First-principles data

According to DFT (r2SCAN), C substituting for O in ceria (CeO2) (Fm-3m) (3.85% C) has a total spin magnetic moment of the cell of 2 μB and a largest on-site spin moment of 1.182 μB.
According to r2SCAN+D4, a neutral missing Ga atom (V_Ga) (site 3 of 3) in ordered Ga0.75Al0.25P (No. 2) (cell size N_atoms = 32) (remark: doubtful: the moment doesn't fit the electron count, so bands are partly filled on this k-mesh) has a total spin magnetic moment of the cell of 0.556 μB and a largest on-site spin moment of 0.099 μB.
At the PBEsol+SOC level, a neutral missing Mn atom (V_Mn) in MnCs3H5 (No. 140) (cell size N_atoms = 36) shows a total spin magnetic moment of the cell of 13.01 μB, a largest on-site spin moment of 4.095 μB and a maximum absolute local orbital moment of 0.013 μB.
According to DFT (r2SCAN), a Pb substitutional on Bi (Pb_Bi) in BiSrBaSbO6 (No. 146) (substitution level 1/4) (remark: doubtful) has a total spin magnetic moment of the cell of 0.926 μB.
At the DFT (r2SCAN) level, a neutral Ga vacancy (4-fold site) in In2Ga4N5As (P3) (36-atom cell) shows a total spin magnetic moment of the cell of 3 μB and a largest on-site spin moment of 0.607 μB.
According to r2SCAN+rVV10, a Mn substitutional on Cd (Mn_Cd) (next to 1 Se and 3 Te) in ordered Cd0.5Hg0.5Se0.25Te0.75 (No. 6) (substitution level 1/8) (remark: doubtful: the moment doesn't fit the electron count, so bands are partly filled on this k-mesh) has a total spin magnetic moment of the cell of 4.889 μB and a largest on-site spin moment of 4.421 μB.
At the mBJ level, a C substitutional on N (C_N) in BeCa2N2 (No. 139) (substitution level 1/10) shows a total spin magnetic moment of the cell of 1 μB and a largest on-site spin moment of 0.410 μB.
According to MS1, Ni substituting for Pt (next to 2 Cu and 10 Pt) in Pt8Cu (I4/mmm) (12.5% Ni) (remark: doubtful) has a total spin magnetic moment of the cell of 1.708 μB.